With optB88-vdW//rev-vdW-DF2, we obtain for the surface reaction Ir(CH2CHCH2)* + O* ⟶ Ir(CH2CCH2)* + OH* on the Ir(211) slab (remark: this method puts whole depositions too far uphill) a surface reaction energy ΔE, each adsorbate in its own cell of 0.17 eV.
With RPBE//rev-vdW-DF2, we obtain for the reaction Cu(iPr-amd)* + H* → Cu* + HiPr-amd* on Al-terminated θ-CuAl2(001) (HiPr-amd: N,N'-diisopropylacetamidine, iPr-amd: N,N'-diisopropylacetamidinate) (remark: this method puts whole depositions too far uphill; the surface itself rearranges) a surface reaction energy ΔE, each adsorbate in its own cell of 0.60 eV.
Calculations on cyclo[C(C)CHCHCHCH](ads) + O(ads) → cyclo[C(C)CCHCHCH](ads) + OH(ads) on Ru(0001) with r²SCAN+rVV10//rev-vdW-DF2 (remark: not checked against measurements) yield a surface reaction energy ΔE, each adsorbate in its own cell of 1.03 eV.
With HSE06-D3(BJ)//r²SCAN+rVV10, we obtain for the etch step (*Si)3SiF + F(g) → (*Si)2SiF2 + *Si• (F• breaking the Si-Si back bond) on Si(111) terminated with one F per outermost Si atom (periodic surface cell, 1.15 nm² in area) (remark: not checked against measurements; its electronic state is in doubt) a reaction energy relative to the separated reactants of -3.24 eV.
With HSE06-D3(BJ)//r²SCAN+rVV10, we obtain for the etch step (*Ge)GeCl3 → *GeCl + GeCl2(g) (GeCl2 leaving; once the site has reacted with 2 HCl) on Ge(111), with one Cl on each top Ge atom (1.25 nm² cell) (remark: not checked against measurements; includes the strain of a crowded layer) a reaction energy excluding product desorption of -0.35 eV.
With rev-vdW-DF2, we obtain for CH3N(CH3)CH2CHN(C)CH3(ads) → CH3N(CH2)CH2CHN(C)CH3(ads) + H(ads) on CoAl(110) with mixed Al/Co termination (remark: not checked against measurements) a surface reaction energy ΔE, each adsorbate in its own cell of -0.36 eV.
Calculations on the elementary step BHCl2* + * → BHCl* + Cl* on Rh(111) with r²SCAN+rVV10//rev-vdW-DF2 (remark: not checked against measurements; the slab's lower magnetic state isn't used) yield a surface reaction energy ΔE, each adsorbate in its own cell of -0.24 eV.
Calculations on the RuH(PF3)* ⟶ Ru(PF3)* + H* dissociation on the mixed Ru/Si-terminated (110) facet of RuSi (CsCl type) with optB88-vdW//rev-vdW-DF2 (remark: this method puts whole depositions too far uphill) yield a surface reaction energy ΔE, each adsorbate in its own cell of 0.49 eV.
With optB88-vdW//rev-vdW-DF2, we obtain for the elementary step cyclo[CH(SiCl2)CHCHCHCH]_ads → Cp_ads + SiCl2_ads at the cobalt/silicon-terminated CoSi2(110) surface (remark: not checked against measurements) a surface reaction energy ΔE, each adsorbate in its own cell of 0.30 eV.
Calculations on the etch step *PtF3 + *F → PtF4(g) (the Pt is an adatom, and takes F from the terrace) on Pt(111) at a terrace loading of 0.9 F/nm² (periodic surface cell, 1.07 nm² in area) with RPBE//r²SCAN+rVV10 (remark: not checked against measurements; its electronic state is in doubt; the open-shell product is less sure) yield a reaction energy to the separated products of 1.31 eV and a desorption energy (E_des) of the gas-phase product of 1.31 eV.
Calculations on the reaction Ru(tmm)(CO)3 → Ru(tmm)(CO)2* + CO (Ru(tmm)(CO)3 = tricarbonyl(trimethylenemethane)ruthenium) at a full inhibitor layer of butanethiol (bound by BuSH + OH* → C4H9S* + H2O; 2.7 per nm²), less one molecule per cell, on amorphous TiO2 surface with an OH density of 4.1 nm⁻² (1.46 nm² of surface per supercell) with HSE06-D3(BJ)//r²SCAN+rVV10 (remark: not checked against measurements; one patch of a glass that a learned potential made) yield a reaction energy with the products still adsorbed, referenced to the separated reactants of 0.71 eV and a ΔEr for non-interacting reactants going to non-interacting products of 0.85 eV.
Calculations on the reaction MoOI3* → MoOI2* + I* on Si-terminated Mo3Si(110) with rev-vdW-DF2 (remark: this method puts whole depositions too far uphill) yield a surface reaction energy ΔE, each adsorbate in its own cell of -0.27 eV.
Calculations on the reaction La-O + HF → La-F + H-O of one molecule with one La-O bond in amorphous phase of La2Si2O7 (for one 2.45 Å bond chosen as representative, with 7 O around the La under attack and 1 Si plus 2 La around the leaving O, at 97° and 145° to the bond) with r²SCAN+rVV10 (remark: this method missed its lab check on reaction energies; a learned potential made the glass; other bonds change too; the search is unsure in glasses with a metal; the molecule falls apart with no barrier) yield a ΔEr with respect to the isolated gas molecule and the empty glass host (exothermic if < 0) of -0.83 eV.
With r²SCAN+rVV10//rev-vdW-DF2, we obtain for the reaction Al(CH3CH(CH2)CH3)Br2* → AlBr2* + CH3CH(CH2)CH3* on Al-terminated Al3Ti(110) (remark: this method puts whole depositions too far uphill) a surface reaction energy ΔE, each adsorbate in its own cell of 0.33 eV.
With optB88-vdW//r²SCAN+rVV10, we obtain for the reaction O-H* + Hf(NMe2)4 → O-Hf(NMe2)3* + HNMe2 (Hf(NMe2)4 = tetrakis(dimethylamido)hafnium) at a full inhibitor layer of 2,2,6,6-tetramethyl-3,5-heptanedione (enol) (bound by Hthd + OH* → C11H19O2* + H2O; 1.4 per nm²) on amorphous SiO2 surface with an OH density of 4.1 nm⁻² (1.45 nm² of surface per supercell) (remark: not checked against measurements; one patch of a glass that a learned potential made; the reference layer relaxed to a lower form; the slab has a lower form) a reaction energy with the products still adsorbed, referenced to the separated reactants of -0.85 eV and a ΔEr for non-interacting reactants going to non-interacting products of -0.82 eV.
With optB88-vdW//rev-vdW-DF2, we obtain for the surface reaction MoO(OH)Cl2* + H* ⟶ MoOCl2* + H2O* on the Mo(110) slab (remark: this method puts whole depositions too far uphill) a surface reaction energy ΔE, each adsorbate in its own cell of 1.17 eV.
With r²SCAN+rVV10//rev-vdW-DF2, we obtain for Si2H6* -> SiH3SiH2* + H* on RhSi(011) with the MnP structure, Si-terminated, in the b < a < c setting (remark: not checked against measurements; an adsorbate has partly split) a surface reaction energy ΔE, each adsorbate in its own cell of -1.19 eV.
Calculations on the dissociation of adsorbed SiHBr into adsorbed SiH and Br on Si/Ti-terminated C54 TiSi2(131) (a < b < c setting) with optB88-vdW//rev-vdW-DF2 (remark: not checked against measurements) yield a surface reaction energy ΔE, each adsorbate in its own cell of -0.68 eV.
With optB88-vdW//r²SCAN+rVV10, we obtain for the reaction O-H* + Ru(C6H6)(chd) → O-Ru(chd)(C6H6·H)* (Ru(C6H6)(chd) = (benzene)(1,3-cyclohexadiene)ruthenium) on amorphous Al2O3 surface with an OH density of 7.2 nm⁻² (1.11 nm² of surface per supercell) (remark: not checked against measurements; one patch of a glass that a learned potential made; the slab has a lower form) a reaction energy from the separated reactants to the adsorbed products, with the surface annealed of -0.40 eV.
With rev-vdW-DF2, we obtain for SiHCH2CHCH2(ads) → CH2CHCH2(ads) + SiH(ads) on IrSi(011) with Si termination, axes b < a < c (remark: not checked against measurements) a surface reaction energy ΔE, each adsorbate in its own cell of 0.15 eV.
With rev-vdW-DF2, we obtain for the reaction iPr-amd* → CH3CH(CH3)NCCH3* + CH3CH(CH3)N* on Ni/Si-terminated NiSi(111) (iPr-amd: N,N'-diisopropylacetamidinate) (remark: not checked against measurements) a surface reaction energy ΔE, each adsorbate in its own cell of -0.68 eV.
Calculations on the dissociation step *Al(CH3)3Cl → *Al(CH3)2Cl + *CH3 on the (111) facet of Cu with optB88-vdW//rev-vdW-DF2 (remark: this method puts whole depositions too far uphill) yield a surface reaction energy ΔE, each adsorbate in its own cell of -0.24 eV.
Calculations on the reaction N-H* + Ru(dmpd)2 → N-Ru(dmpd)* + Hdmpd (Ru(dmpd)2 = bis(2,4-dimethylpentadienyl)ruthenium) at a full inhibitor layer of acetic acid (bound by AcOH + NH2* → C2H3O2* + NH3; 4.3 per nm²) on amorphous Si3N4, surface groups: 4.3 NH2/nm² + 4.3 NH/nm² (1.16 nm² of surface per supercell) with optB88-vdW//r²SCAN+rVV10 (remark: not checked against measurements; its edge-sharing tetrahedra may be unusually reactive; one patch of a glass that a learned potential made; the slab has a lower form) yield a ΔEr for non-interacting reactants going to non-interacting products of 1.39 eV.
Calculations on CH3CHCH_ads → CH3CCH_ads + H_ads on silicon-terminated tetragonal MoSi2(112) with rev-vdW-DF2 (remark: not checked against measurements) yield a surface reaction energy ΔE, each adsorbate in its own cell of -0.01 eV.